First-principles data

We ran r2SCAN on BaBe₂Si₂O₇ [Pmn2₁, #31] (temp. 600 K) and found that its frequency below which heat is carried (50%) is 96 cm-1 and its frequency below which heat is carried (90%) is 518 cm-1.
We ran r2SCAN on Ca₂AgCuF₈ [P1̄, #2] and found that its mean on site force constant (Ag) is 230 N/m, its mean on site force constant (Ca) is 128 N/m, its mean on site force constant (Cu) is 249 N/m and its mean on site force constant (F) is 102 N/m.
When electrons in Cu2SiSe3 [Cc] is calculated with r²SCAN + SOC (remark: The undoped crystal's own electrons and holes change the coefficient by 10 μV/K or more up to 10¹⁸ per cm³ at 900 K, and the second set's often at heavier doping and lower temperature too. Those values hang on the gap, and on giving electrons and holes the same relaxation time. r2SCAN usually makes a gap too narrow. HSE06 gives these bands a gap of 1.37 eV), the highest power factor over relaxation time (with a coefficient of at least 100 microvolt per K, 300 K) is 1.4 ×10¹⁰ W/(m K² s) and the highest power factor over relaxation time (with a coefficient of at least 100 microvolt per K, 600 K) is 15 ×10¹⁰ W/(m K² s).
We ran r²SCAN+rVV10 and r²SCAN on Sr₉As₄S₁₅ [R3m, #160] and found that its largest longitudinal e is 0.43 C/m², its largest longitudinal d is 8.4 pC/N, its largest shear d is 10.0 pC/N, its size of hydrostatic d is 2.9 pC/N, its largest longitudinal g is 90.9 mV m/N and its largest thickness coupling k2 is 3.0 %.